First-principles data

| crystal | case | functional | remark | shortest Mo–C bond length [Å] | maximum bond distance r_max(Mo–C) [Å] | shortest bond length Mo-Mo (to the surface) [Å] | longest bond length Mo-Mo (to the surface) [Å] | Δz above the uppermost heavy atom of the adsorbate-free surface [Å] |
|---|---|---|---|---|---|---|---|---|
| pristine Mo(110) | Mo atom (bonded to 6 C, and to 4 Mo of the surface) of intact adsorbed Mo(C6H6)2, coverage 0.89 × 10¹⁴ cm⁻² | r2SCAN+rVV10 | partly dissociated, with a bond stretched by over 18% | 2.12 | 2.37 | 2.53 | 2.93 | 2.0 |